Simulation summary

[r2SCAN+SOC] Ge10SiC in Cm, neutral Ge vacancy (site 2 of 10), 36-atom cell (remark: doubtful: the average over energy may be far from the value at the Fermi level itself, and can even change the other way): electronic DOS in a window of about ±0.4 eV centered on the Fermi energy = 0.150 states/eV per atom